Computed values

At the PBEsol on HSE06 geometries level, the $\mathrm{Zn_{Al}}$-$\mathrm{Zr_{Al}}$ associate in 2H-AlN (charge -1, spin 1/2, about Cs symmetry, nucleus: Al with 4 N at 1.87 to 1.88 Å, 2.95 Å from the atom with the most spin, mean of 2 alike) shows a quadrupole coupling eQVzz/h of ²⁷Al of 2.64 MHz and a net spin on the atom (in its Voronoi cell) of 0.021 electrons.